| Formula | Case | Functional | Remark | In 1s binding energy shift in the initial-state approximation, relative to the In mean in the pristine film [eV] | Initial-state ΔBE(In 1s) vs. the same atom without the defect [eV] |
|---|---|---|---|---|---|
| amorphous In-Ga oxide (In:Ga = 3:1) | In atom (bonded to 6 O; to 5 O without the defect; 2.76 Å from the defect) at interstitial H (charge -1; as a hydroxyl; nearest metals In at 2.5 Å, In at 2.5 Å, In at 2.8 Å, In at 3.0 Å and In at 3.3 Å) | r2SCAN | not checked against measurements; a learned potential made the glass; it may ionize in a larger cell; metals trap two of the electrons, and in HSE06 such forms are almost never as stable as charge +1; includes a lasting rearrangement of the glass; without the cell's charged background, about 0.2 eV higher per unit of positive charge; with the core hole its sign may differ | -0.04 | -0.16 |